First-principles data

r2SCAN+rVV10 predicts that an individual Mn adatom at the Cu(111) B-step with triangular microfacets has a dNN(Cu) at the step foot of 2.52 angstrom, an AIM atomic charge at the step's foot of 0.65 e and a Hirshfeld spin moment, absolute value, at the step's foot of 4.66 μ_B.